Computed values

Crystal; Space group; System; Functional; Surface energy per unit area [J/m2]
CdZnO2; P3m1, trigonal; (11-20) facet, 16.8 Å thin film; r2SCAN; 0.78